harmonic transition-state theory on RPBE//rev-vdW-DF2 predicts that the reaction TiBr4* + SiCl3* → TiBr3* + SiBrCl3* on Si-terminated C49-TiSi2(021) (axes a < c < b) (remark: the path may rise further; only an estimate, as no saddle converged; further bonds break past the saddle) has a log10 of the forward rate constant in s⁻¹ (200 °C, per site at unit coverages) of 9.6, a log10 of the forward rate constant in s⁻¹ (300 °C, per site at unit coverages) of 10.0 and a log10 of the forward rate constant in s⁻¹ (400 °C, per site at unit coverages) of 10.4.